DFT results

Within r2SCAN meta-GGA, Mg₆SSe₂Te₃ (Pm, No. 6) is found to have a min. S–1NN distance of 2.482 Å and a longest S–neighbour distance in the first coordination sphere of 2.532 Å. Cu₂HgTiSSe₃ (Cm, No. 8) was studied in r2SCAN meta-GGA, where its min. S–1NN distance equals 2.265 Å and its longest S–neighbour distance in the first coordination sphere equals 2.604 Å.